Calculated properties

With HSE06 hybrid DFT, we obtain for Ba2Pt6Si (space group C2/m) (remark: doubtful: it includes the strain energy of another functional's geometry) an E<sub>form</sub> of -0.69 eV atom⁻¹.

Calculations on akimotoite (MgSiO<sub>3</sub>) with GLLB-SC yield a conduction-band effective mass of 0.45 m_e.

Calculations on Ag<sub>8</sub>Cd (space group I4/mmm, No. 139) with BEEF-vdW yield an E<sub>form</sub> of -0.02 eV atom⁻¹.

Calculations on NaRbLa<sub>2</sub>O<sub>4</sub> (space group P-6m2, No. 187) with DFT (PBEsol) yield a minimum optical phonon frequency ω<sub>min</sub> at the Γ point (imaginary modes negative) of 24.60 cm⁻¹.

Calculations on NiTaF6 (space group P4/mmm) (P4/mmm order with 33% unlike pairs) with DFT (PBEsol) (remark: doubtful) yield a near-Fermi-level density of states (DOS, window half-width ≈ 0.4 eV) of 0.620 states/eV per atom.

With r2SCAN meta-GGA, we obtain for Ta<sub>3</sub>NbW<sub>2</sub>Ag<sub>2</sub> (space group Pmm2, No. 25) (at 3 gigapascals) a near-Fermi-level density of states (DOS, window half-width ≈ 0.2 eV) of 0.794 states/eV per atom.

With r2SCAN+rVV10, we obtain for Sc<sub>5</sub>HfAu<sub>4</sub> (space group P4/mmm, No. 123) an E<sub>form</sub> of -0.68 eV atom⁻¹.

With HSE06 hybrid DFT, we obtain for K5CuBi2 (space group R-3m) a volume per atom of 38.2 Å3/atom.

With MACE-MPA-0 (machine-learned potential), we obtain for ZnPdLa₂Sb₂O₂ (space group P-4m2) an E<sub>form</sub> of -1.88 eV atom⁻¹.

With PET-OMat-S (machine-learned potential), we obtain for ordered In<sub>0.6</sub>Al<sub>0.4</sub>P (space group C2/m, No. 12) (remark: without LO-TO splitting) a highest-frequency Γ mode without LO–TO splitting of 261 cm⁻¹.

Calculations on GaAl<sub>2</sub>N<sub>3</sub> (space group Imm2, No. 44) with HSE06+BSE yield a median of the energy distribution of optical transitions of 7.792 eV.

With r2SCAN meta-GGA, we obtain for IrNi<sub>3</sub>Cu<sub>6</sub>Al<sub>2</sub> (space group P3m1, No. 156) a volume per atom of 11.8 Å3/atom.

Calculations on Ta<sub>2</sub>RuN<sub>3</sub> (space group P-6, No. 174) with PET-OMat-S (machine-learned potential) yield an E<sub>form</sub> of -0.41 eV atom⁻¹.

Calculations on HfTiSi (space group P4/nmm, No. 129) with LAK yield a calculated VBM–CBM gap of 0.00 eV.

Calculations on CuFe<sub>3</sub>Ni<sub>3</sub> (space group R3m, No. 160) with mBEEF (remark: doubtful: it includes the strain energy of another functional's geometry) yield an E<sub>form</sub> of 0.04 eV atom⁻¹.

With DFT (PBEsol), we obtain for U<sub>2</sub>W (space group I4/mmm, No. 139) a minimum optical phonon frequency ω<sub>min</sub> at the Γ point (imaginary modes negative) of 53.91 cm⁻¹.

Calculations on YCuAl<sub>4</sub>Ge<sub>2</sub> (space group R-3m, No. 166) with DFT (PBEsol) yield a volume per atom of 18.5 Å3/atom.

With EV93, we obtain for CaNb2O6 (space group P4/mmm) (remark: doubtful) a hole effective mass (harmonic mean over directions) of 1.571 m_e.

With PBEsol+DMFT, we obtain for Fe<sub>3</sub>Cu<sub>4</sub> (space group R3, No. 146) ((10-10)-plane biaxial strain: +4.5%, cell clamped out of plane) a calculated VBM–CBM gap of 0.00 eV.

Calculations on ordered Hg₀.₅Zn₀.₅Se₀.₁₂₅S₀.₁₂₅Te₀.₇₅ (space group P1, No. 1) (biaxially strained by +3.6% in the (001) plane) with M08-SO yield a calculated minimum direct band gap of 1.934 eV.

With r2SCAN meta-GGA, we obtain for Cs<sub>2</sub>RbNbOF<sub>5</sub> (space group I4mm, No. 107) ((100) in-plane biaxial strain of +1%) a near-Fermi-level density of states (DOS, window half-width ≈ 0.2 eV) of 0.553 states/eV per atom, a strain-induced change in total energy of 0.426 meV/atom and an average of the two in-plane principal stresses (tension taken as positive) of 0.516 GPa.

With HSE06 hybrid DFT, we obtain for Nb<sub>3</sub>Ru<sub>4</sub>In (space group R-3m, No. 166) ((0001) in-plane biaxial strain of -0.75%) a near-Fermi-level density of states (DOS, window half-width ≈ 0.2 eV) of 0.646 states/eV per atom, a strain-induced change in total energy of 2.247 meV/atom and an average of the two in-plane principal stresses (tension taken as positive) of -3.187 GPa.

With MACE-MPA-0 (machine-learned potential), we obtain for Co<sub>4</sub>PtFe<sub>4</sub> (space group I4/mmm, No. 139) a Hill shear modulus of 59.53 GPa, an E<sub>Hill</sub> of 159.9 GPa, an elastic modulus C<sub>11</sub> of 282.9 GPa, an elastic modulus C<sub>12</sub> of 67.03 GPa, an elastic modulus C<sub>13</sub> of 159.4 GPa and an elastic modulus C<sub>33</sub> of 187.4 GPa.

Calculations on C<sub>12</sub>H<sub>28</sub>NiP<sub>2</sub>Se<sub>4</sub> (space group P2<sub>1</sub>/c, No. 14) (at 4.5 gigapascals) with optB88-vdW yield a calculated VBM–CBM gap of 1.02 eV.

Calculations on Ca<sub>5</sub>PdAg<sub>4</sub> (space group P4/mmm, No. 123) (under uniaxial strain of +0.5% in the [100] direction) with r2SCAN meta-GGA yield a volume per atom of 24.3 Å3/atom.

With HSE06 hybrid DFT, we obtain for Mn<sub>4</sub>TaNbO<sub>9</sub> (space group P3c1, No. 158) (with the lattice vectors of Mg<sub>4</sub>TaNbO<sub>9</sub>) a calculated VBM–CBM gap of 2.70 eV.

With PBEsol+DMFT, we obtain for CoAu<sub>5</sub> (space group Cmmm, No. 65) (remark: not the ground state) a maximum long-time d-shell magnetic moment in the paramagnetic phase of 1.840 Bohr magnetons and a largest instantaneous d-shell moment m<sub>inst</sub> of 1.939 Bohr magnetons.

With PET-OMAD-S (machine-learned potential), we obtain for SnPb<sub>9</sub>Si<sub>2</sub> (space group P-4m2, No. 115) an E<sub>form</sub> of 0.32 eV atom⁻¹.

With HSE06 hybrid DFT, we obtain for LaMnAl6 (space group P4/mmm) (spins alternating (110) planes) (remark: doubtful: it includes the strain energy of another functional's geometry) a total energy relative to the ferromagnetically initialized calculation of 197.3 meV per Mn atom.

Calculations on PbZn<sub>5</sub>S<sub>4</sub>Te<sub>2</sub> (space group R3, No. 146) with PBEsol+D3(BJ) yield a volume per atom of 23.2 Å3/atom.

With WC, we obtain for CrRh6Ru (space group P4/mmm) a net magnetization of 0.21 μB/atom.

Calculations on AlBiS<sub>2</sub> (space group P2/c, No. 13) with DFT (PBEsol) yield a lattice constant a of 8.408 Å, a lattice parameter b of 3.504 Å, a c lattice constant of 6.035 Å, a ρ of 5.780 g cm⁻³, a mean nearest-neighbor separation of 2.493 Å and a lattice parameter β (conventional cell) of 104.1 °.